Computed values

| formula | functional | adsorbate net charge from Bader charge analysis [e] | work function shift on adsorption at 1 adsorbate per 1.02 nm² [eV] | highest harmonic vibrational frequency of the adsorbate [1/cm] |
|---|---|---|---|---|
| CH3C(O)O/Ru(0001) | rev-vdW-DF2 | -0.56 | -0.63 | 3073 |